Calculated properties

Calculations on an ordered monolayer of the carboxylic acid C5H10O2 (R-COOH → RCOO* + H*, R = butyl, H* on a surface anion) on pristine (110) surface of rutile SnO2 (surface density 2.33 molecules per nm², 1 in each cell) with optB88-vdW on rev-vdW-DF2 geometries (remark: this kind of calculation missed its lab check; sensitive to the slab's thickness; such changes were mostly too negative) yield a work function change upon coating (vacuum level shift, no band bending) of -1.92 eV.
Calculations on an ordered monolayer of the thiol C11H24OS (R-SH → RS* + H*, R = 11-hydroxyundecyl, H* on a surface anion) on bare GaN(10-10) (3.04 molecules per nm², 1 per cell) with r2SCAN+rVV10 on rev-vdW-DF2 geometries (remark: this kind of calculation missed its lab check; such changes were mostly too negative) yield a work function change upon coating (vacuum level shift, no band bending) of -0.50 eV.
With BEEF-vdW on rev-vdW-DF2 geometries, we obtain for an ordered monolayer of the carboxylic acid C11H5F17O2 (R-COOH → RCOO* + ½ H2, R = 1H,1H,2H,2H-perfluorodecyl) on bare Ag(111) (2.78 molecules per nm², 1 per cell) (remark: this kind of calculation missed its lab check; such changes were mostly too negative) a WF shift vs. uncoated substrate of 1.43 eV.
Calculations on an ordered monolayer of the thiol C8H18S (R-SH → RS* + ½ H2, R = octyl) on Ru(10-10) (clean surface) (surface density 4.36 molecules per nm², 1 in each cell) with optB88-vdW on rev-vdW-DF2 geometries (remark: this kind of calculation missed its lab check; such changes were mostly too negative; noisy by about 0.05 eV) yield a WF shift vs. uncoated substrate of -1.06 eV.
With rev-vdW-DF2, we obtain for an ordered monolayer of the thiol C2H6S (R-SH → RS* + H*, R = ethyl, H* on a surface anion) on pristine (110) surface of rutile TiO2 (surface density 5.23 molecules per nm², 2 in each cell) (remark: this kind of calculation missed its lab check; sensitive to the slab's thickness; such changes were mostly too negative; not every molecule is bonded to the surface; protons moved, so the layer isn't quite the equation's product) a work function change upon coating (vacuum level shift, no band bending) of -0.32 eV.
With rev-vdW-DF2, we obtain for an ordered monolayer of the phosphonic acid C10H6F17O3P (R-PO(OH)2 → RPO3H* + H*, R = 1H,1H,2H,2H-perfluorodecyl, H* on a surface anion) on bare wurtzite ZnO(10-10) (2.98 molecules per nm², 1 per cell) (remark: this kind of calculation missed its lab check; such changes were mostly too negative) a work function change upon coating (vacuum level shift, no band bending) of 1.15 eV.
With r2SCAN+rVV10 on rev-vdW-DF2 geometries, we obtain for an ordered monolayer of the amine C8H19N (R-NH2 → RNH2*, R = octyl) on bare Pt(111) (4.28 molecules per nm², 2 per cell) (remark: this kind of calculation missed its lab check; such changes were mostly too negative) a WF shift vs. uncoated substrate of -3.43 eV.
Calculations on an ordered monolayer of the carboxylic acid C9H18O2 (R-COOH → RCOO* + ½ H2, R = octyl) on Ni(111) (clean surface) (surface density 4.81 molecules per nm², 1 in each cell) with rev-vdW-DF2 (remark: this kind of calculation missed its lab check; such changes were mostly too negative) yield a WF shift vs. uncoated substrate of -1.54 eV.
Calculations on an ordered monolayer of the alcohol C4H10O (R-OH → RO* + ½ H2, R = butyl) on bare Mo(110) (3.58 molecules per nm², 1 per cell) with r2SCAN+rVV10 on rev-vdW-DF2 geometries (remark: this kind of calculation missed its lab check; such changes were mostly too negative) yield a WF shift vs. uncoated substrate of -1.76 eV.
Calculations on an ordered monolayer of the carboxylic acid C11H5F17O2 (R-COOH → RCOO* + ½ H2, R = 1H,1H,2H,2H-perfluorodecyl) on Co(0001) (clean surface) (surface density 2.72 molecules per nm², 1 in each cell) with BEEF-vdW on rev-vdW-DF2 geometries (remark: this kind of calculation missed its lab check; such changes were mostly too negative) yield a WF shift vs. uncoated substrate of 0.43 eV.
Calculations on an ordered monolayer of the carboxylic acid C19H38O2 (R-COOH → RCOO* + ½ H2, R = octadecyl) on bare Nb(110) (4.34 molecules per nm², 1 per cell) with r2SCAN+rVV10 on rev-vdW-DF2 geometries (remark: this kind of calculation missed its lab check; such changes were mostly too negative; a carboxylate has bent over, and binds through its carbon too) yield a WF shift vs. uncoated substrate of -1.37 eV.
With r2SCAN+rVV10 on rev-vdW-DF2 geometries, we obtain for an ordered monolayer of the carboxylic acid C13H10O2 (R-COOH → RCOO* + ½ H2, R = biphenyl-4-yl) on Au(111) (clean surface) (surface density 3.92 molecules per nm², 2 in each cell) (remark: this kind of calculation missed its lab check; such changes were mostly too negative; without the herringbone reconstruction) a WF shift vs. uncoated substrate of -1.01 eV.